- gaseous SiI4, name: silicon tetraiodide: binary-encounter-Bethe (BEB) theory on G0W0 levels//ωB97X-D3(BJ) (remark: this method missed its lab check) peak value of the total electron ionisation cross-section Q_ion 25.2 Å²
- monoclinic As2Se3, W-for-As substitution, occupying 4e with 3 Se neighbours at an average 2.43 Å: r²SCAN+rVV10 Bader charge on W for defect charge state q = +3 1.46 e, Bader charge on W for defect charge state q = +2 1.39 e, Bader charge on W for defect charge state q = 0 1.32 e, Bader charge on W for defect charge state q = -3 1.22 e
- m-HfO2 (-101) slab in vacuum (P21/c, 8 cation layers), surface loading of 4 H2O for every 35 Å² of each face: r²SCAN+rVV10 (remark: the same calculation in HSE06 missed its lab check; some molecules are loosely bound and turn easily; sensitive to the arrangement of H; the k-mesh can miss a band edge) ionization energy from the bulk VBM averaged over both surfaces 6.95 eV
- A-La2O3, Hf–Sr defect pair (Hf_La–Sr_La), charge +1, spin 1/2, about C1 symmetry, nucleus: La with 7 O at 2.34 to 2.80 Å, 2.8 Å from the atom with the most spin: HSE (remark: a lower, rearranged state exists; the isotropic part lacks core polarization) smallest-magnitude principal value of the ¹³⁹La hyperfine tensor -18.6 MHz, intermediate-magnitude principal value of the HFC tensor A(¹³⁹La) -19.7 MHz, eigenvalue of the ¹³⁹La hyperfine interaction tensor with the largest absolute value -22.7 MHz
- HCHO* dissociation into CH2* + O* on the Ir(111) surface at an acac coverage of 3.1 nm⁻², 1.61 nm² cell, acac: acetylacetonate: harmonic transition-state theory on optB88-vdW//rev-vdW-DF2 (remark: the same calculation in rev-vdW-DF2 missed its lab check on clean surfaces' barriers; the layer has a lower arrangement that the search missed; the barrier may be too high, as the path starts above the reactants' lowest state; the search may have missed a lower arrangement of the layer) decadic logarithm of the reactive sticking coefficient at 300 °C in the absence of blocking by the layer -11.7
- In-Ga-Zn oxide (amorphous, 5:1:6 metal atomic ratio), 11 non-hydroxyl O atoms (those within 4 Å of the defect) at interstitial H (charge -1; as a hydroxyl; nearest metals Zn at 2.3 Å, Zn at 2.4 Å, Zn at 2.5 Å, In at 2.9 Å and Zn at 2.9 Å): r²SCAN (remark: not checked against measurements; a learned potential made the glass; it may ionize in a larger cell; metals trap two of the electrons, and in HSE06 such forms are almost never as stable as charge +1; includes a lasting rearrangement of the glass; without the cell's charged background, about 0.2 eV higher per unit of positive charge) mean O 1s ΔBE (initial state, same atoms, defective minus defect-free) -0.13 eV
- clean In0.5Ga0.5As(110), C atom (bonded to 3 H and C; one of 2 alike) of intact adsorbed iPrOH, at a coverage of 0.69/nm²: r²SCAN on r²SCAN+rVV10 geometries (remark: the alloy is an ordered stand-in) Bader effective charge of carbon in the ground state 0.05 e, Bader charge on C in the core-hole state, including the charge of the hole -1.12 e, adsorbate's uptake of Bader electrons in response to core ionisation (overstates the charge transfer) 0.12, initial-state ΔBE(C 1s) range across like atoms (max − min) 0.11 eV
- wurtzite GaN, Sn-for-Ga substitution, defect charge of +1: r²SCAN + T-matrix (remark: not checked against measurements; the defect's scattering is probably a little low; a charged defect's resonance can depend on the cell's size) lowest phonon scattering resonance frequency (sharp or broad) from phase-shift analysis 4.1 THz
- SnF4(001), reaction Sn(OH)2* + 2 F* → Sn vacancy + SnF2(OH)2(g) at a top Sn atom (originally bonded to 6 F), A = 1.65 nm² per surface cell: ωB97M-V//r²SCAN+rVV10 (remark: not checked against measurements) desorption energy of the volatile etch product 4.89 eV
- zircon-type HfSiO4, Cu-for-Hf substitution, under the most favourable growth conditions for the dopant, Δμ_Cu = -0.47 eV and Δμ_Hf = -9.45 eV relative to the elemental phases: r²SCAN with HSE06 band edges (remark: not checked against measurements) defect formation energy ΔHD,q (q = +1, EF = EV) 4.25 eV, defect formation energy ΔHD,q (q = -1, EF = EV) 6.06 eV, defect formation energy ΔHD,q (q = -2, EF = EV) 8.19 eV, midgap formation energy 0.95 eV
- N substituting for Si near the interface between Si3N4 and Si(001), 4.3 angstroms inside the silicon from interface 1: HISS (remark: one site in one model; shallow levels aren't counted) charge state of lowest formation energy with EF at the silicon valence band edge 1 e, equilibrium charge state at EF = EC in Si -1 e
- reaction 2 MoCp2Cl2(g) + 10 N2H4(g) → Mo(s) + MoCl4(g) + 20 HCN(g) + 20 H2(g): rev-vdW-DF2 (remark: this method missed its lab check, putting depositions too far uphill) electronic contribution to the reaction energy 23.19 eV, Gibbs reaction energy at 200 °C, all gases at 1 bar each -2.71 eV, Gibbs reaction energy at 300 °C, all gases at 1 bar each -6.89 eV, Gibbs reaction energy at 400 °C, all gases at 1 bar each -11.14 eV